## the gas-phase dissociative electron attachment e⁻ + HNEt2 → NHEt + C2H5⁻, parent molecule: diethylamine
ωB97M-V//ωB97X-D3(BJ) results
remark: not checked against measurements
thermochemical threshold at 0 K: 3.68 eV

## gas-phase ion-pair formation e⁻ + Ru(iPrCp)2 → Ru(iPrCp)⁺ + iPrCp⁻ + e⁻
PBE0-D3(BJ)//ωB97X-D3(BJ) results
remark: not checked against measurements
thermochemical threshold at 0 K: 9.73 eV

## gas-phase dissociative electron attachment e⁻ + GaMe2(StBu) → GaMe2⁻ + StBu
B2GP-PLYP-D3(BJ)//ωB97X-D3(BJ) results
remark: not checked against measurements
thermochemical threshold at 0 K: 2.72 eV

## gas-phase dissociative ionization e⁻ + Al(CH2tBu)Cl2 → AlCl2 + CH2tBu⁺ (rearranged) + 2 e⁻
B2GP-PLYP-D3(BJ)//ωB97X-D3(BJ) results
remark: not checked against measurements
thermochemical threshold at 0 K: 9.84 eV

## gas-phase dissociative electron attachment e⁻ + Ga(vinyl)2 → Ga(vinyl) + C2H3⁻
r2SCAN-D4//ωB97X-D3(BJ) results
remark: not checked against measurements
thermochemical threshold at 0 K: 1.29 eV

## the gas-phase dissociative electron attachment e⁻ + SnCl2(CO) → SnCl(CO)⁻ + Cl
ωB97M-V//ωB97X-D3(BJ) results
remark: not checked against measurements
thermochemical threshold at 0 K: 2.59 eV

## dissociative electron attachment to gas-phase NbO2F yielding NbOF⁻ + O
CCSD(T)//ωB97X-D3(BJ) results
remark: not checked against measurements; some of this molecule's thresholds have a large triples correction; a ground state's spin is unsure
thermochemical threshold at 0 K: 5.45 eV

## gas-phase dissociative ionization e⁻ + Sn(OH)(OiPr) → Sn(OH) + OiPr⁺ (rearranged) + 2 e⁻
B2GP-PLYP-D3(BJ)//ωB97X-D3(BJ) results
remark: not checked against measurements
thermochemical threshold at 0 K: 9.27 eV

## the gas-phase dissociative electron attachment e⁻ + SbCl2Br → SbClBr + Cl⁻
ωB97M-V//ωB97X-D3(BJ) results
remark: not checked against measurements
thermochemical threshold at 0 K: -0.28 eV

## gas-phase DI process e⁻ + Co(SiH3)(CO)2 → 2e⁻ + Co(SiH3)(CO)⁺ + CO
CCSD(T)//ωB97X-D3(BJ) results
remark: not checked against measurements; a ground state's spin is unsure
thermochemical threshold at 0 K: 8.40 eV

## the gas-phase dissociative ionization e⁻ + GeCl2I → GeClI + Cl⁺ + 2 e⁻
CCSD(T)//ωB97X-D3(BJ) results
remark: not checked against measurements
thermochemical threshold at 0 K: 14.95 eV

## gas-phase dissociative electron attachment e⁻ + Ga(dmae) → Ga + dmae⁻, dmae: 2-dimethylaminoethoxo
CCSD(T)//ωB97X-D3(BJ) results
remark: not checked against measurements
thermochemical threshold at 0 K: 2.72 eV

## gas-phase dissociative electron attachment e⁻ + AlH2(NEtMe2) → AlH(NEtMe2) + H⁻
r2SCAN-D4//ωB97X-D3(BJ) results
remark: not checked against measurements
thermochemical threshold at 0 K: 2.05 eV

## gas-phase ion-pair formation e⁻ + Ta(O)Me2 → TaMe2⁺ + O⁻ + e⁻
B2GP-PLYP-D3(BJ)//ωB97X-D3(BJ) results
remark: not checked against measurements
thermochemical threshold at 0 K: 13.61 eV

## dissociative electron attachment to gas-phase ZrF2(OH)2 yielding ZrF(OH)2⁻ + F
B2GP-PLYP-D3(BJ)//ωB97X-D3(BJ) results
remark: not checked against measurements
thermochemical threshold at 0 K: 6.19 eV

## gas-phase dissociative ionization e⁻ + CHCl=CHCl → CHClCCl + H⁺ + 2 e⁻, parent molecule: (Z)-1,2-dichloroethylene
r2SCAN-D4//ωB97X-D3(BJ) results
thermochemical threshold at 0 K: 18.01 eV

## the gas-phase ion-pair formation e⁻ + MeNO2 → NO2⁻ + CH3⁺ + e⁻, parent molecule: nitromethane
CCSD(T)//ωB97X-D3(BJ) results
remark: not checked against measurements
thermochemical threshold at 0 K: 10.09 eV

## gas-phase dissociative electron attachment e⁻ + HfF(NMe2) → Hf(NMe2) + F⁻
CCSD(T)//ωB97X-D3(BJ) results
remark: not checked against measurements
thermochemical threshold at 0 K: 3.57 eV

## dissociative ionization of gas-phase CuI2 by electron impact to give CuI⁺ + I + 2e⁻
B2GP-PLYP-D3(BJ)//ωB97X-D3(BJ) results
remark: not checked against measurements; the double hybrid and the other functionals disagree; includes a large, rough spin-orbit shift
thermochemical threshold at 0 K: 9.49 eV

## gas-phase ion-pair formation e⁻ + GaMe(OAc) → GaMe⁺ + OAc⁻ + e⁻
CCSD(T)//ωB97X-D3(BJ) results
remark: not checked against measurements
thermochemical threshold at 0 K: 7.79 eV

## the gas-phase dissociative ionization e⁻ + tBuCl → tBu⁺ + Cl + 2 e⁻, parent molecule: tert-butyl chloride
PBE0-D3(BJ)//ωB97X-D3(BJ) results
thermochemical threshold at 0 K: 10.21 eV

## gas-phase ion-pair formation e⁻ + SnMe2(NH2) → SnMe2⁺ + NH2⁻ + e⁻
CCSD(T)//ωB97X-D3(BJ) results
remark: not checked against measurements
thermochemical threshold at 0 K: 9.13 eV

## gas-phase dissociative ionization e⁻ + ZrCl4(OMe2) → ZrCl3(OMe2) + Cl⁺ + 2 e⁻
ωB97M-V//ωB97X-D3(BJ) results
remark: not checked against measurements
thermochemical threshold at 0 K: 17.66 eV

## the gas-phase dissociative electron attachment e⁻ + Co(OMe) → Co + OCH3⁻
CCSD(T)//ωB97X-D3(BJ) results
remark: not checked against measurements; a ground state's spin is unsure
thermochemical threshold at 0 K: 1.68 eV